Calculated properties

| formula | system | theory | remark | result |
|---|---|---|---|---|
| α-cristobalite SiO$_{2}$(101) surface with a single-silanol density of 4.9 nm⁻² | reaction O-Cu(dmap)* + H2O → O-Cu(OH)* + Hdmap (co-reactant's ligand exchange; following O-H* + Cu(dmap)2 → O-Cu(dmap)* + Hdmap; the grafted Cu is bonded to one O and one OH of the surface; dmap = 1-dimethylamino-2-propoxo), 1.63 nm² surface cell | transition-state theory on HSE06-D3(BJ)//r2SCAN+rVV10 | r2SCAN+rVV10 missed its lab check on barriers; the products lie above the transition state; the reference surface relaxed to a lower form | log10 of the rate constant in s⁻¹ from the adsorbed state at 300 °C 4.9; log10 of the rate constant in s⁻¹ from the adsorbed state at 400 °C 6.1 |
| bare α-Al2O3(0001) | reaction SiH2Cl2 → SiH2Cl* + Cl* (dissociative adsorption), 1.37 nm² supercell | transition-state theory on rev-vdW-DF2//r2SCAN+rVV10 | r2SCAN+rVV10 missed its lab check on barriers | log10 of the rate constant (s⁻¹) for reaction from the adsorbed state at 100 °C 10.0; log10 of the rate constant (s⁻¹) for reaction from the adsorbed state at 200 °C 10.4; log10 of the rate constant (s⁻¹) for reaction from the adsorbed state at 300 °C 10.7; log10 of the rate constant (s⁻¹) for reaction from the adsorbed state at 400 °C 11.0 |